InGaAlP3 (P3m1) by PET-MAD-S 1.6 (machine-learned potential) → E_f -0.51 eV/atom
BaB3C5 (Amm2, no. 38) by SevenNet-l3i5 (machine-learned potential) → E_f -0.03 eV/atom
GeSi5 (P-6m2) by MACE-MPA-0 (machine-learned potential) → E_f 0.01 eV/atom
Heusler YbAu2In by DFT (PBEsol) → E_f -0.74 eV/atom
titanium vanadium oxide TiVO4 (Cmmm, no. 65) by DFT (LDA) (remark: doubtful: it includes the strain energy of another functional's geometry) → E_f -3.05 eV/atom
ordered Sc0.5Ga0.5N (P4/mmm, no. 123) by DFT (r2SCAN) → E_f -1.09 eV/atom
Pb2HfNbO6 (P4/mmm) by DFT (PBE) (remark: doubtful: it includes the strain energy of another functional's geometry) → E_f -2.25 eV/atom
scandium indium chromium oxide ScInCrO5 (Cmc2_1, no. 36) by PBE+U → E_f -2.55 eV/atom
NiCoPd intermetallic (I4mm, no. 107) by MACE-MPA-0 (machine-learned potential) → E_f 0.03 eV/atom
In3GaAl2P6 (P3m1) by DFT (LDA) → E_f -0.36 eV/atom
lanthanum yttrium aluminum oxide LaYAl2O6 (P4/mmm, no. 123) by DFT (PBEsol) → E_f -3.39 eV/atom
TaC (P63/mmc) by revPBE → E_f -0.48 eV/atom; vs measured: TaC (cubic face-centered, Fm-3m): formation enthalpy = -34 kcal/mol
gold iron oxide AuFeO2 (C2/m, no. 12) by DFT (LDA) (remark: doubtful: it includes the strain energy of another functional's geometry) → E_f -1.00 eV/atom
WSSe (P-6m2, no. 187) by PBE+D3(BJ) → E_f -0.75 eV/atom
copper cadmium sulfide CuCdS2 (C2/m, no. 12) by DFT (PBEsol) → E_f -0.28 eV/atom
potassium gallium fluoride K3GaF6 (Fm-3m, no. 225) by DFT (LDA) (remark: doubtful: it includes the strain energy of another functional's geometry) → E_f -2.96 eV/atom